Simulation summary

PET-OMat-S (machine-learned potential) gives monoclinic Hf₈Co₄SnSb₃ (Cm) a volume of 19.5 Å³ per atom.

SevenNet-0 (machine-learned potential) gives tetragonal Y₅Ti₃N₈ (I4/mmm) (ordered, space group C2/m, 58% unlike pairs) a volume of 12.8 Å³ per atom.

r2SCAN gives monoclinic ordered BeSiP₁.₅As₀.₅ (Pm) (ordered, space group P1, 50% unlike pairs) a volume of 17.2 Å³ per atom.

r2SCAN predicts that orthorhombic Ag₂HgGeS₂Te₂ (Ama2) has a volume of 27.5 Å³ per atom.